orthorhombic SrZnOTe (Cmc2₁), (100) slab, 4.2 Å film
functional: HISS
ionization energy: 5.77 eV

orthorhombic SrAg₂GaSn (Imm2), neutral Ag_Ga, 25-atom cell
functional: r²SCAN+SOC
density of states within about 0.4 eV of the Fermi level: 0.387 states/eV per atom

tetragonal Rb₂N₃I (P4/mbm), Te_I, 1 in 8
functional: TPSSh
theoretical widest gap near the Fermi level: 3.024 eV
theoretical gap between filled and empty levels: 1.137 eV
net spin moment of the cell: 1 μB

tetragonal PtGaAl₄ (I4₁/amd)
functional: PBEsol
elastic constant C33: 166.7 GPa
elastic constant C44: 70.31 GPa
Poisson's ratio (Hill average): 0.274
longitudinal speed of sound in a polycrystal: 5.496 km/s
transverse speed of sound in a polycrystal: 3.067 km/s
elastic Debye temperature: 391.4 K

ScAlN2 (Pmc21), neutral Al vacancy, 32-atom cell
functional: PBEsol
theoretical widest gap near the Fermi level: 1.604 eV
theoretical gap between filled and empty levels: 0.057 eV

orthorhombic CsNaTiO₃ (Cmcm), Br_O (6-fold site), 1 in 24
functional: HSE06
lattice constant a: 6.015 Å
lattice constant b: 12.68 Å
lattice constant c: 5.601 Å
mean distance from the doped site to its nearest neighbour: 2.939 Å
change in volume per atom: 11.55 %

La6TaO12 (R-3), neutral La vacancy, 38-atom cell, from the pure elements
functional: r²SCAN
defect formation energy: 14.82 eV

orthorhombic Cu₂HgGeS₂Te₂ (Fmm2), (110) slab, 8.7 Å film
functional: r²SCAN
remark: doubtful: the cells may differ in a second way, such as a distortion that only some of them made, so their differences needn't come from the stated change
electron affinity: 4.81 eV